ThCr2Si2-type BaPd2As2 / vdW-DF / formation enthalpy: -0.77 eV atom⁻¹